TaCoAl2 in P4/mmm, (110) surface, 10.0 Å film by HSE (remark: doubtful: it includes the strain energy of another functional's geometry) -> γ_surf 1.68 J m⁻²
(110) tetragonal Mg2ScZn surface in No. 99, 13.3 Å thin film by vdW-DF (remark: doubtful: it includes the strain energy of another functional's geometry) -> γ_surf 0.98 J m⁻²
(100) tetragonal Sr2TiO3F2 surface in No. 129, 9.4 Å thin film by r²SCAN -> γ_surf 0.79 J m⁻²
(111) cubic Sc2CrH6 surface in No. 225, 15.0 Å thin film by HSE -> γ_surf 1.06 J m⁻²
(11-20) rhombohedral AgSn2Sb surface in No. 166, 4.2 Å thin film by HSE (remark: doubtful: it includes the strain energy of another functional's geometry) -> γ_surf 0.36 J m⁻²
(100) tetragonal YRh2B2C surface in No. 139, 3.7 Å thin film by HSEsol (remark: doubtful: it includes the strain energy of another functional's geometry) -> γ_surf 2.14 J m⁻²
(11-20) rhombohedral ordered In0.5Al0.5P0.5Sb0.5 surface in No. 160, 10.5 Å thin film by HSEsol+SOC (remark: doubtful: it includes the strain energy of another functional's geometry) -> γ_surf 0.39 J m⁻²
(101) tetragonal ordered IrIn0.2Al0.8 surface in No. 123, 8.8 Å thin film by r2SCAN+SOC (remark: doubtful: it includes the strain energy of another functional's geometry) -> γ_surf 2.62 J m⁻²
(010) orthorhombic Sc2BiSbO8 surface in No. 65, 6.9 Å thin film by GGA-PBEsol -> γ_surf 0.56 J m⁻²
(100) orthorhombic FrRb4H5 surface in No. 71, 6.4 Å thin film by PET-MAD-S 1.6 (machine-learned potential) -> γ_surf 0.28 J m⁻²
(001) monoclinic In6GaBi2 surface in No. 12, 7.9 Å thin film by r²SCAN -> γ_surf 0.29 J m⁻²
(110) orthorhombic Mg3Pd3Ga2 surface in No. 63, 7.7 Å thin film by r²SCAN -> γ_surf 1.12 J m⁻²
(11-20) hexagonal Hf4GaAsN2 surface in No. 187, 6.6 Å thin film by r2SCAN+SOC (remark: doubtful: it includes the strain energy of another functional's geometry) -> γ_surf 1.79 J m⁻²
(100) monoclinic Nb3Rh7 surface in No. 12, 13.7 Å thin film by r2SCAN+D3(BJ)-ATM -> γ_surf 2.75 J m⁻²
(100) monoclinic Ir7Rh3 surface in No. 12, 13.5 Å thin film by GGA-PBEsol -> γ_surf 3.13 J m⁻²
(100) orthorhombic Co3B surface in No. 62, 12.7 Å thin film by MACE-MPA-0 (machine-learned potential) -> γ_surf 2.79 J m⁻²